compound	space group	system	functional	remark	result
first transition state in the aqueous cleavage of the Sb-O bond of Sb(OH)2-OSb(OH)2 (a cluster model of the native oxide of a III-V compound of Sb) by acid hydrolysis with H3O⁺	-	3 further explicit waters, etchant at 1 mol/L, associative path; at this point: Sb-O forms	B3LYP-D4/C-PCM	-	Sb(central)–O(leaving) bond length 2.007 angstrom; unsigned wavenumber of the imaginary mode 102 cm⁻¹; Sb···O distance for the bond being formed 3.267 angstrom; angle between the forming bond and the leaving-group bond 86 deg
adsorbed CO2 on the silicon-terminated (111) surface of CoSi2 already bearing 3.6 CO per square nanometer	-	1.12 nm² surface supercell	r²SCAN+rVV10//rev-vdW-DF2	the same calculation in rev-vdW-DF2 missed its lab check on clean surfaces	binding energy to the surface (negative if bound) -1.17 eV; weakening of adsorption relative to the clean surface (positive if weaker) -0.26 eV
gaseous SnMeI2	-	name: diiodo(methyl)tin	r²SCAN-D4//ωB97X-D3(BJ)	not checked against measurements	vertical ionization energy 7.90 eV; IE_ad 7.33 eV; adiabatic electron affinity (EA_a) 3.10 eV
ZnO (zinc(II) oxide)	P6_3mc, #186	intrinsic I_1 fault on the (0001) plane, 3% tensile strain normal to the plane, including the work done against the constant normal stress	PBEsol on r²SCAN geometries	not checked against measurements	planar fault energy 20.8 mJ/m²
gas-phase ion-pair formation e⁻ + MoCl2(NMe2) → MoCl2⁻ + NMe2⁺ + e⁻	-	-	ωB97M-V//ωB97X-D3(BJ)	not checked against measurements; a ground state's spin is unsure; the ion is taken intact, though it has a lower isomer	thermodynamic threshold energy at 0 K 9.78 eV
InGaZnO4 quenched into the amorphous state at 3 K ps⁻¹	-	O atom (bonded to 2 Ga and 1 Zn; 2.60 Å from the defect) at interstitial H (charge -1; as H on metal; nearest metals Ga at 1.7 Å, Zn at 1.9 Å, Ga at 2.4 Å, Ga at 2.6 Å and Ga at 3.2 Å)	LAK on r²SCAN geometries	such values missed their lab check; a learned potential made the glass; usually not the lowest form at this charge	¹⁷O quadrupolar coupling constant C_Q 4.29 MHz
zincblende boron nitride	-	As_B, neutral charge state	PBEsol (partly with r²SCAN force constants) + T-matrix and Boltzmann transport	the same calculation in r2SCAN missed its lab check; from a small supercell, whose images affect the defect strongly	critical defect concentration for a 10% drop in κ_L at 300 K 1.9e+18 per cm³; critical defect concentration for a 50% drop in κ_L at 300 K 3.3e+19 per cm³
corundum (aluminium oxide)	-	v_O-H_i, lowest formation energy configuration for each q	DD-r²SCAN	not checked against measurements	minimum principal component of the elastic dipole tensor, charge state -3, Fermi level at the valence band maximum (positive for expansion) 6.8 eV; middle eigenvalue of the elastic dipole tensor, charge state -3, E_F at the valence band maximum (positive for lattice expansion) 22.9 eV; largest principal value of the elastic dipole tensor in charge state -3 with the Fermi level at the VBM (positive for lattice expansion) 52.5 eV
clean Rh(111)	-	Hf atom (bonded to 3 N and 5 C) of intact adsorbed HfCp(NMe2)3, surface coverage 1.01 nm⁻²	RPBE ΔSCF on r²SCAN+rVV10 geometries	not checked against measurements; less sure for a transition metal in a compound	core-level Hf 4f7/2 binding-energy shift (relative to Hf bonded to 3 N and 5 C in gaseous HfCp(NMe2)3, after adding the adsorbate-free surface's work function) 0.49 eV
α-quartz silicon dioxide	P3_221, #154	As_Si-C_Si, charge +1, C1 symmetry, local vibrational mode: the 2nd highest of 2	RPBE at r²SCAN's lattice	its lab check passed, but had no case like this	wave number within the harmonic approximation 1430 cm⁻¹
V_O defect in amorphous Ga-Zn oxide, Ga/Zn = 1/5	-	-	r2SCAN meta-GGA	a learned potential made the glass; not checked against measurements	standard deviation over samples of the barrier to long-range migration out of the deepest site, charge state +2 0.19 eV
the sublimation Ga2(C6H14N3)2(Et)4(s) → Ga2(C6H14N3)2(Et)4(g)	-	molecular crystal, space group P-1, 1 formula unit per primitive cell	PBE0-D4//rev-vdW-DF2	the same calculation in rev-vdW-DF2 missed its lab check on differences between like compounds	static sublimation energy without vibrational contributions 138.3 kJ mol⁻¹; enthalpy of sublimation at 298 K, estimated as the static sublimation energy minus 2RT 133.4 kJ mol⁻¹; van der Waals (D4) contribution to the static-lattice sublimation energy 149.7 kJ mol⁻¹
solid Rh(C8H12)(C9H7) (C8H12 has SMILES CC1=C(C)C(C)=C1C, C9H7 has SMILES c1cc[c-]2cccc2c1)	-	molecular crystal, space group P21, 2 formula units per primitive cell, hypothetical packing copied from the Co analogue	rev-vdW-DF2	this method missed its lab check on differences between like compounds; melting and decomposition are ignored; this method overstates metal-organics' vapor pressures, on average over tenfold; this functional's sublimation energies depend on the pseudopotentials	common logarithm of the equilibrium vapor pressure in Pa at 25 °C -0.3; common logarithm of the equilibrium vapor pressure in Pa at 75 °C 2.1; common logarithm of the equilibrium vapor pressure in Pa at 125 °C 3.9; subl. temp. (VP = 1 mmHg) 348 K
clean Si(001)-2×1, strained by +3.0% in its plane	-	reaction C (adatom) + Si (top layer) → C (top layer) + Si (adatom) (an adatom's exchange into the top layer), 2.51 nm² cell	transition-state theory on r²SCAN+rVV10	not checked against measurements; a bare dimer is flat rather than buckled in some state; on this stretched face a flat dimer may be lower	log10 of the rate coefficient for crossing the barrier, in s⁻¹, at 400 °C 5.7; log10 of the rate coefficient for crossing the barrier, in s⁻¹, at 600 °C 7.4; log10 of the rate coefficient for crossing the barrier, in s⁻¹, at 800 °C 8.5; log10 of the rate coefficient for crossing the barrier, in s⁻¹, at 1000 °C 9.2
clean Ru(0001)	-	reaction [C4H9S]* + Hf(OiPr)4 → OiPr* + [C4H9S]Hf(OiPr)3 (Hf(OiPr)4 = tetraisopropoxohafnium) at a full inhibitor layer of butanethiol (bound by BuSH → C4H9S* + ½ H2; 5.7 per nm²), less one molecule per cell,, lateral cell area 1.57 nm², under 10 Pa of gas	transition-state theory on r²SCAN+rVV10	not checked against measurements; a structure isn't fully relaxed; from a constrained structure, not a true saddle; the final products' energy is unknown; with estimated vibrations	log10(net TOF / s⁻¹) at 150 °C, without competing reactions -54.0; log10(net TOF / s⁻¹) at 250 °C, without competing reactions -44.6; log10(net TOF / s⁻¹) at 350 °C, without competing reactions -38.2
gas-phase dissociative electron attachment e⁻ + Sb(SiMe3) → Sb + SiMe3⁻	-	-	B2GP-PLYP-D3(BJ)//ωB97X-D3(BJ)	not checked against measurements	thermodynamic threshold energy at 0 K 1.55 eV